Computed values

crystal  space group  system  theory  remark  result
gaseous GeH3Cl  -  -  ωB97X-D3(BJ)  -  molecular dipole moment 2.04 D
substitutional F at the O site in a-InGaZnO with In:Ga:Zn = 4:2:3  -  at an O site originally bonded to In at 2.09 Å, In at 2.19 Å, In at 2.24 Å, In at 2.28 Å, Fermi level at the conduction band minimum, against ½F2 and ½O2  r2SCAN  a learned potential made the glass; not checked against measurements; one site in one model; in a larger cell the conduction band may take its electrons  formation energy in charge state -1 0.27 eV
restructured a-Ta$_{2}$O$_{5}$ with OH groups after adsorption of 3.1 HF molecules per nm²  -  1.27 nm² cell  r²SCAN+rVV10  one patch of a glass that a learned potential made  shift of the vacuum level from the unmodified surface, relative to the potential deep in the slab 0.42 eV
hydrogen interstitial (H_i) in a-In-Ga-Zn-O with In:Ga:Zn = 1:3:2  -  168-atom sample no. 3  HSE06 (relaxed in HSE06) + transition-state theory with r²SCAN prefactors  a learned potential made the glass; the activation energy is too high, to judge by measurements  E$_{a}$ of defect diffusion in charge state +1, 100–400 °C 1.71 eV; log10 of the pre-exponential factor of the diffusion coefficient in cm²/s, q = +1, from 100 to 400 °C -1.5
wurtzite AlN with 33.3% Sc on the cation sublattice  -  (0001) film at +3% biaxial strain, one quasi-random Al32Sc16N48 cell, single domain  PBEsol  not checked against measurements; functionals disagree widely  piezoelectric modulus e$_{33}$ 4.19 C/m2
the reaction Hf(NH2)Cl3* → Hf(NH)Cl3* + H* on Hf/N-terminated HfN(100)  -  -  rev-vdW-DF2  this method missed its lab check; the program warned about an electronic state  intrinsic activation energy of the surface step, from the adsorbed reactant 1.39 eV
exchange reaction MoOF$_{4}$(g) + AlI$_{3}$(g) → MoOF$_{3}$I(g) + AlFI$_{2}$(g)  -  -  ωB97X-D3(BJ)  -  Δ$_{r}$S(298 K, 1 bar) 25.3 J/(mol K); ZPE contribution to the enthalpy of reaction -0.6 kJ mol⁻¹
SiCl$_{3}$OH* dissociation into SiCl$_{3}$* and OH* on the Mo$_{3}$Si(110) surface  -  -  non-spin-polarized r²SCAN+rVV10//rev-vdW-DF2  the same calculation in rev-vdW-DF2 missed its lab check; these minima needn't be the lowest  intrinsic forward barrier from the minimum immediately before the transition state 0.166 eV; reverse E$_{a}$ from the product-side minimum next to the TS 0.061 eV
bare Ir(111) slab  -  F atom (bonded to S; F-S 1.67 Å; one of 2 alike) of intact adsorbed SF4, coverage 0.98 per nm²  RPBE ΔSCF on r²SCAN+rVV10 geometries  not checked against measurements; at best metastable, as a reacted form is lower  F 1s binding energy shift relative to F bonded to S in gas-phase SF$_{4}$ (1.66 Å from its heavy neighbor), with the adsorbate-free surface's work function added -2.63 eV
BaSn  Cmcm  r2SCAN structure, axes c < a < b  r2SCAN  -  v$_{F}$ (Fermi-surface average) 4.57 ×10⁵ m/s
CH2N adsorbed on Mo(110)  -  -  rev-vdW-DF2  this method missed its lab check  ΔE$_{form}$ with CH$_{4}$, NH$_{3}$ and H$_{2}$ gases as the energy reference -0.14 eV
InGaZnO$_{4}$  P2/m  W substitutional on Ga, with its cations ordered, net spin 0 μB at charge +3 and 1 μB at charge +2  HISS  such values missed their lab check  relaxation energy in charge state +3, from the equilibrium geometry of charge state +2 1.17 eV; HR factor, q = +3, starting at the q = +2 geometry 28; effective phonon frequency ħΩ for charge state +3 in the +3/+2 configuration coordinate diagram 37 meV; relaxation energy in charge state +2, from the equilibrium geometry of charge state +3 1.20 eV; HR factor, q = +2, starting at the q = +3 geometry 30; effective phonon frequency ħΩ for charge state +2 in the +3/+2 configuration coordinate diagram 36 meV
gas-phase dissociative electron attachment e⁻ + MoCl4(NEt2) → MoCl3(NEt2)⁻ + Cl  -  -  ωB97M-V//ωB97X-D3(BJ)  not checked against measurements; far from the other functionals  thermochemical reaction threshold ΔE(0 K) -0.01 eV
amorphous In-Ga-Zn oxide (In:Ga:Zn = 1:3:6)  -  Ga atom (bonded to 4 O; 3.82 Å from the defect) at an O vacancy holding one H (charge -1; as H on metal; the missing O was bonded to 1 In and 2 Zn; nearest metals Zn at 1.8 Å, In at 2.1 Å, Zn at 2.8 Å, Zn at 2.8 Å and Zn at 3.0 Å)  LAK on r²SCAN geometries  such values missed their lab check; a learned potential made the glass; it may ionize in a larger cell; metals trap two of the electrons, and in HSE06 such forms are almost never as stable as charge +1  ⁷¹Ga C_Q 25.6 MHz
all-amorphous HfO$_{2}$/In$_{3}$GaZn$_{2}$O$_{8}$ layer stack  -  interface 2  TASK  one small model of the interface; the same calculation in HSE06 missed its lab check  valence band offset, VBM of amorphous In$_{3}$GaZn$_{2}$O$_{8}$ minus VBM of amorphous HfO$_{2}$ 0.15 eV; electron barrier height from the amorphous In$_{3}$GaZn$_{2}$O$_{8}$ CBM to the amorphous HfO$_{2}$ CBM 3.10 eV
dissociation of adsorbed OH into adsorbed H and O on Si-terminated NbSi$_{2}$(10$\bar{1}$2)  -  -  optB88-vdW//rev-vdW-DF2  the same calculation in rev-vdW-DF2 missed its lab check  intrinsic activation energy of the surface step, from the adsorbed reactant 0.90 eV